Calculated properties

- MoSi2 deposition via Mo(C6H6)2(g) + 2 SiCl4(g) + 4 H2(g) → MoSi2(s) + 2 C6H6(g) + 8 HCl(g): r2SCAN+rVV10//rev-vdW-DF2 (remark: this method missed its lab check, putting depositions too far uphill) reaction Gibbs energy at 400 °C with all gaseous species at partial pressures of 1 bar 0.08 eV